Simulation summary

With PBE+D3(BJ), we obtain for a freestanding sheet of monoclinic Hf2ZrTiS8 (P2/m, #10) (number of layers: 2) an electron affinity of 5.59 eV.